{"formula": "gold trichloride", "sg": "No. 14", "xc": "HSE06+D3", "minimum distance from Cl to its nearest neighbors [Å]": 2.241, "distance from Cl to its farthest first-shell neighbor [Å]": 2.346}
{"formula": "Sr2BiSbO4BrCl", "sg": "Pm", "xc": "HSE06 hybrid DFT", "minimum distance from Cl to its nearest neighbors [Å]": 3.015, "distance from Cl to its farthest first-shell neighbor [Å]": 3.091}